r²SCAN molecular dynamics gives the recoil ejection of GeH from the surface of H-covered Si<sub>0.5</sub>Ge<sub>0.5</sub>(100)(2×1) (two H per dimer, one on each atom) (kick 50° from the outward normal at a random open azimuth to the group GeH as a whole, which has 2 Ge-Ge and 1 Ge-Si bonds to the surface and whose Ge lies 1.45 Å below the highest atom, 1.22 nm² cell at 0 K, one trajectory after a recoil of 9.039 eV) a mag. moment on the GeH (atomic spheres, 18.22 fs) of 0.00 μ_B, a mag. moment on the GeH (atomic spheres, 35.04 fs) of 0.00 μ_B, a mag. moment on the GeH (atomic spheres, 57.9 fs) of 0.03 μ_B, a mag. moment on the GeH (atomic spheres, 86.99 fs) of 0.25 μ_B, a mag. moment on the GeH (atomic spheres, 119.75 fs) of 0.22 μ_B and a mag. moment on the GeH (atomic spheres, 160.01 fs) of 0.28 μ_B.